Simulation summary

chlorinated monoclinic HfO2(-111), with 9.2 Cl per nm², reaction Hf(tfac)* + Cl* + Htfac(g) → Hf(tfac)2* + HCl(g) (tfac = trifluoroacetylacetonate) at a top Hf atom (originally bonded to 4 O and 3 Cl), 1.31 nm² cell by r2SCAN+rVV10 (remark: not checked against measurements; includes the strain of a crowded layer; may include a rearrangement of the surface) → reaction energy of the ligand's uptake -0.45 eV
H/Pt(111) with 30.0 H atoms nm⁻² adsorbed on the originally clean surface, reaction 1/2 H2(g) → H(surface), 0.80 nm² surface cell by RPBE//r2SCAN+rVV10 (remark: r2SCAN+rVV10 missed its lab check; a rebuilt layer, which a real surface needn't reach; r2SCAN+rVV10's magnetism here may be an artefact) → mean reaction energy (from zero up to this coverage) -0.11 eV, mean reaction energy (from 22.5 per nm² up to this coverage) 0.06 eV
the reaction cyclo[CH2CH2CHCHCH]* → CpH* + H* on Si-terminated MnP-type RhSi(011) (axes b < a < c) by harmonic transition-state theory on RPBE//rev-vdW-DF2 → log10 of the forward rate constant in s⁻¹ (200 °C) 5.1, log10 of the forward rate constant in s⁻¹ (300 °C) 6.6, log10 of the forward rate constant in s⁻¹ (400 °C) 7.7, log10 of the backward rate constant in s⁻¹ (300 °C, per site at unit coverages) 5.8
hydrogen-passivated silicon (110) surface outside the reaction site, reaction Ge2H6(g) → GeH3* + GeH3* (dissociative adsorption) at two top atoms that surface each other across a trough (bare Si and bare Si), 1.25 nm² surface cell by HSE06-D3(BJ)//r2SCAN+rVV10 (remark: not checked against measurements) → adsorption energy before reaction (negative if bound) -0.53 eV, reaction energy (from the separated reactants to the product) -2.61 eV
near-interface H interstitial in nitrided SiO₂/4H-SiC on the polar faces, in amorphous SiO₂, 1.9 Å from interface 1 (nitrided SiO₂ on Si-face 4H-SiC(0001)), bonded to 1 N for q = +1 and 1 Si for q = -1 by HSE06 hybrid DFT (remark: one site in one model; this method missed its lab check) → effective correlation energy U (charge 0) -3.03 eV
HfBr4 adsorbed on TiN(111), with a full layer of O in the places of the next N, coverage 1.08 per nm², intact by rev-vdW-DF2 (remark: not checked against measurements; an idealized termination) → adsorption energy (negative if bound) -0.44 eV
amorphous SiO2 with 4.1 OH per nm², reaction O-H* + TiCl4 → O-TiCl3* + HCl at a full inhibitor layer of acetic acid (bound by AcOH + OH* → C2H3O2* + H2O; 3.4 per nm²), less one molecule per cell,, 1.45 nm² cell, gas at 10 Pa by transition-state theory on ωB97M-V//r2SCAN+rVV10 (remark: not checked against measurements; one patch of a glass that a learned potential made; the slab has a lower form; with estimated vibrations) → Arrhenius activation energy of the reaction from the adsorbed state (250 °C) 1.04 eV, log10 of the rate constant of the reaction from the adsorbed state in s⁻¹ (250 °C) 3.0, log10 of the reverse rate constant in s⁻¹ (250 °C) 5.3, Arrhenius activation energy of desorption of the gaseous product (250 °C) 0.37 eV, log10 of the rate constant of desorption of the gaseous product in s⁻¹ (250 °C) 11.6, log10 of the reaction probability per collision (250 °C) -5.3
reaction Ti(C6H6)2(g) + 3 Al(CH3)3(g) → Al3Ti(s) + 7/2 C6H6(g) + 9 H2(g) by RPBE//rev-vdW-DF2 (remark: this method missed its lab check, putting depositions too far uphill) → electronic reaction energy 2.17 eV, reaction free energy with each gas at 1 bar (200 °C) -2.68 eV, reaction free energy with each gas at 1 bar (300 °C) -3.42 eV, reaction free energy with each gas at 1 bar (400 °C) -4.17 eV
electron-impact cracking of SbOF gas to SbO⁺ + F + 2e⁻ by PBE0-D3(BJ)//ωB97X-D3(BJ) (remark: not checked against measurements) → thermochemical threshold energy at 0 K 12.75 eV
ZrC (Fm-3m) by PBEsol on r2SCAN geometries → energy of formation (against diamond) -0.9 eV per atom
electron-attachment-induced fragmentation of vapor-phase WO₂Br₂ into WO₂Br⁻ and neutral Br by B2GP-PLYP-D3(BJ)//ωB97X-D3(BJ) (remark: not checked against measurements) → thermochemical threshold energy at 0 K 1.65 eV
gas-phase dissociative electron attachment e⁻ + AuMe(PF3) → AuMe + PF3⁻ by r2SCAN-D4//ωB97X-D3(BJ) (remark: not checked against measurements) → thermochemical threshold energy at 0 K 1.78 eV
isolated Ar⁰–Rh⁰ atom pair, state: lowest found, ratio: interaction energy / unscreened nuclear repulsion energy by scalar-relativistic r2SCAN (remark: not checked against measurements) → screening function (0.25 Å apart) 0.184, screening function (0.3 Å apart) 0.147, screening function (0.35 Å apart) 0.119, screening function (0.4 Å apart) 0.0941, screening function (0.45 Å apart) 0.0760, screening function (0.5 Å apart) 0.0623
gas-phase dissociative electron attachment e⁻ + AlCl(OMe) → AlCl + OCH3⁻ by CCSD(T)//ωB97X-D3(BJ) (remark: not checked against measurements) → thermochemical threshold energy at 0 K 1.30 eV
Br_Al defect 4.2 Å beneath the Al/Ni-terminated (110) surface of NiAl by r2SCAN+rVV10 on rescaled rev-vdW-DF2 geometries (remark: the same calculation in rev-vdW-DF2 missed its lab check on pure metals) → substitution energy (Br taken from gaseous HBr minus ½ H2, Al returned to solid Al) 4.95 eV
amorphous InGaZnO₄ quenched at 270 K/ps, In atom (bonded to 5 O at 2.05 to 2.22 Å), pristine structure from quench run 2 by r2SCAN with semicore states (remark: such values missed their lab check, which had only other elements; a learned potential made the glass; the sign means little, as η is near 1) → quadrupole coupling C_Q of ¹¹⁵In 265 MHz
bare W(110), reaction [C7H18NSi]* + Hf(NMe2)4 → NMe2* + [C7H18NSi]Hf(NMe2)3* (Hf(NMe2)4 = tetrakis(dimethylamido)hafnium) at a full inhibitor layer of (diethylamino)trimethylsilane (bound by SiMe3(NEt2) → SiC7H18N* + ½ H2; 2.0 per nm²), 1.48 nm² cell by rev-vdW-DF2//r2SCAN+rVV10 (remark: not checked against measurements; an unconfirmed saddle; its electronic state is in doubt) → activation barrier (from the adsorbed state) 2.52 eV
a-InGaZnO (In:Ga:Zn = 2:3:1), Ga atom (neighbours O at 1.80, 1.87 and 2.09 Å; nearest metal Zn at 3.10 Å; 1.73 Å from the defect) with the most spin in its sphere at an O vacancy (charge +1; the missing O was bonded to 1 In and 2 Ga; nearest metals Ga at 1.7 Å, In at 2.1 Å, Ga at 2.3 Å, Ga at 3.2 Å and Ga at 3.7 Å) by LAK on r2SCAN geometries (remark: a learned potential made the glass; this form is never the stable one in HSE06) → net s spin on the atom (in its PAW sphere) 0.135 electrons, net p spin on the atom (in its PAW sphere) 0.109 electrons, net d spin on the atom (in its PAW sphere) 0.000 electrons
rock-salt TaC (Fm-3m), Mn on Ta's site by DFT (PBEsol) (remark: not checked against measurements) → relaxation volume -3.4 Å³, local moment on the solute 2.3 μB, change in the total moment from the defect 2.3 μB, slope of the formation energy with tensile biaxial strain in the (001) plane 123 meV/%, slope of the formation energy with tensile strain under uniaxial stress along [100] 53 meV/%
5-coordinated surface site of ScF₃ (100), reaction Sc* + 3 F* → Sc vacancy + ScF3(g) at a top Sc atom (originally bonded to 5 F), 1.62 nm² surface cell by rev-vdW-DF2//r2SCAN+rVV10 (remark: not checked against measurements; the vacancy's form may be peculiar to r2SCAN+rVV10) → desorption energy of the etch product 5.05 eV
NH₄⁺-assisted Ge–O cleavage by aqueous HF₂⁻ in the Ge(OH)₃-OGe(OH)₃ model of GeO₂, 3 additional explicit water molecules, 1 M preassociated etchant, associative pathway by ωB97M-V/C-PCM//B3LYP-D4 (remark: this method missed its lab check; the change with temperature is unreliable) → log10 of the Eyring rate per bond in s⁻¹ (80 °C, 1 mol/L of preassociated etchant) 7.8
a-InZnO (In:Zn = 1:1), O atom (bonded to 1 In and 3 Zn at 1.97 to 2.21 Å), pristine structure from quench run 3 by HSE06 on r2SCAN geometries (remark: such values missed their lab check; a learned potential made the glass) → quadrupole coupling C_Q of ¹⁷O -1.78 MHz
aqueous cleavage of the Si-N bond of Si(OSi(OH)3)(OH)2-NHSiH3 (a cluster model of nitride with silica on it) by water, pure water, 3 explicit water molecules added, via the associative pathway by ωB97M-V/SMD//B3LYP-D4 (remark: this method missed its lab check) → electronic energy of the reactant complex relative to the separated reactants -62.0 kJ/mol, electronic energy of the first transition state relative to the separated reactants (Si-O forms) 5.0 kJ/mol, electronic energy of the first intermediate relative to the separated reactants (adduct) -9.1 kJ/mol, electronic energy of the second transition state relative to the separated reactants (2 H transfers) 0.3 kJ/mol, electronic energy of the second intermediate relative to the separated reactants (adduct) -58.9 kJ/mol, electronic energy of the third transition state relative to the separated reactants (Si-N breaks) -47.4 kJ/mol
monoclinic zirconium dioxide (P2₁/c, No. 14), Cu_Zr, charge -2, spin 1/2, about C1 symmetry, nucleus: O with 1 Cu at 1.96 Å and 3 Zr at 2.13 to 2.25 Å, 1.96 Å from the atom with the most spin by DD-PBE0 on HSE06 geometries → isotropic ¹⁷O hyperfine coupling a -33.7 MHz, axial ¹⁷O hyperfine coupling b (A∥ = a + 2b) -9.07 MHz, quadrupole coupling eQVzz/h of ¹⁷O -1.52 MHz, net spin on the atom (in its Voronoi cell) 0.049 electrons
Ru₂Al₃ (I4/mmm, No. 139), randomly distributed substitutional Ru on Al sites, c = 6.0/100 per lattice site, or 10% relative to Al sites only by r2SCAN on PBEsol geometries (remark: run without spin, though such a defect may be magnetic) → rough share of the projected density of states at the Fermi level (on Al) 3 %, rough share of the projected density of states at the Fermi level (on Ru) 97 %
antipolar Pbca-HfO₂ with 6.25% of the host cations replaced by lead and 3.12% of the oxygen sites left vacant to compensate, cell and ions relaxed to zero stress, single Hf₃₀Pb₂O₆₂ SQS cell by r2SCAN+rVV10 → mean Bader charge of Pb 1.36 e, mean Bader charge of Hf 2.72 e, mean Bader charge of O -1.36 e
3C-silicon carbide (F4̄3m, No. 216), Hf_C by r2SCAN with HSE06 band edges (remark: a charge may not be stable; such peaks were too low in GaN) → emission peak if radiative (hole capture at charge +1) 1.21 eV
Si₀.₅Ge₀.₅(100) 2×1 with a single H bonded to each dimer atom, etch step F2(g) → 2 F (together on the site's own Si), with the surface's Ge-Si and Si-H parted (the first reaction of F2 near the Si-Ge dimer bond of (*Ge)2(*GeH)SiH), reactant-state bonds at one Ge centre: r(Ge–H) = 1.54 Å, r(Ge–Si) = 2.40/2.41/2.44 Å, cell area = 1.22 nm² by RPBE//r2SCAN+rVV10 (remark: not checked against measurements; one random arrangement of the alloy; other bonds change too) → reaction energy (from the separated reactants to the product) -6.42 eV
surface reaction CH₃CH(CH₃)O* → CH₃C(CH₃)O* + H* on the Al-terminated γ-TiAl(110) surface by harmonic transition-state theory on r2SCAN+rVV10//rev-vdW-DF2 (remark: the same calculation in rev-vdW-DF2 missed its lab check on barriers; the slab's lower magnetic state isn't used) → log10 of the forward rate constant in s⁻¹ (200 °C) -3.9, log10 of the forward rate constant in s⁻¹ (300 °C) -1.1, log10 of the forward rate constant in s⁻¹ (400 °C) 0.9, log10 of the backward rate constant in s⁻¹ (300 °C, per site at unit coverages) -0.1
Ta at the Σ11 symmetric tilt grain boundary of bcc Mo with boundary plane (113) and tilt axis [11̄0], replacing molybdenum 3.8 Å from the grain-boundary plane, one solute atom for every 0.99 nm² by r2SCAN meta-GGA (remark: this method missed its lab check) → segregation energy from a substitutional site in bulk Mo (negative if bound) 0.06 eV
a-InGaZnO (In:Ga:Zn = 3:1:2), O atom (bonded to 3 In; 2.08 Å from the defect) at interstitial H (charge -1; as a hydroxyl; nearest metals Zn at 2.3 Å, In at 2.4 Å, In at 2.7 Å, In at 2.8 Å and In at 3.0 Å) by r2SCAN meta-GGA (remark: such values missed their lab check; a learned potential made the glass; metals trap two of the electrons, and in HSE06 such forms are almost never as stable as charge +1; includes a lasting rearrangement of the glass) → quadrupole coupling C_Q of ¹⁷O 5.58 MHz, field-gradient asymmetry η 0.17
EtSH adsorbed on diamond(100)-(2×1), with one H on each dimer atom, non-dissociative adsorption, θ = 0.99 nm⁻² by r2SCAN+rVV10 → net Bader charge on the adsorbate -0.01 e, vacuum level shift on adsorption -0.23 eV